When a Cs3 Na1 Te4(010) slab in Immm, #71 (6.5 Å thick layer) is calculated with r²SCAN, the surface energy per unit area is 0.20 J/m2.